Computed values

With r2SCAN+U, we obtain for AmV(PO4)2 [C2/m] an electron DOS effective mass of 16 m₀, a N_c at 300 K of 1.7e+21 cm⁻³, an E(next same-spin CB) − E(lowest CB) of 1.09 eV, a hole mass of 15 m₀, a DOS effective mass m*_DOS (holes) of 12 m₀ and a N_V (300 K) of 1e+21 cm⁻³. Calculations on apatite-type Ca5(PO4)3Br with r2SCAN shifted to the HSE06 gap yield a lowest photon energy with direct absorption coefficient α_dir ≥ 1 μm⁻¹ of 6.46 eV, a computed absorption onset relative to the band gap of 0.21 eV, a lowest photon energy with direct absorption coefficient α_dir ≥ 10 μm⁻¹ of 7.49 eV, a direct absorption coefficient at 589 nm of 0.00 per μm and an ideal solar cell efficiency for a 0.5 μm thick absorber with direct absorption only of 0.0 %. With r2SCAN+rVV10, we obtain for monoclinic C17H17NO [P21, monoclinic] an elastic tensor component C46 of 1.9 GPa. Calculations on Zn2(PO4)F [C2/c] with r2SCAN yield an electron effective mass along a direction 6° from [10−1] of 0.41 m₀, an effective electron mass in the b direction of 0.43 m₀ and an electron effective mass along a direction 12° from [101] of 0.44 m₀. Calculations on ZrFe6Sn6 [P6/mmm] with r2SCAN yield a n(Zr 4d) per atom summed over filled states of 3.4, a normalized first moment of the occupied Zr 4d projected density of states about E_F of -1.97 eV, a n(Fe 3d) per atom summed over filled states of 6.8, a normalized first moment of the occupied Fe 3d projected density of states about E_F of -2.79 eV, a n(Sn 5s) per atom summed over filled states of 1.4 and a normalized first moment of the occupied Sn 5s projected density of states about E_F of -7.97 eV. With r2SCAN+rVV10, we obtain for orthorhombic PtSnS3 [Pnma, orthorhombic] a solar-weighted absorptance of an optically thick sample of 58 %, a light transmittance τ_v of a 10 nm layer of 29 %, an energy width ΔE of the hyperbolic window of 0.00 eV and an average interband contribution to Im(ε) in the 800–2500 nm range of 7.9. Calculations on tetragonal Li2PuCl6 [P42/mnm, tetragonal] with r2SCAN yield a saturation magnetisation μ_0M_s of 0.21 T. With r2SCAN+U+rVV10, we obtain for monoclinic Fe2GeI8 [C2/m, monoclinic] a computed minimum direct band gap of 1.18 eV and a computed band gap including spin-orbit coupling of 1.11 eV.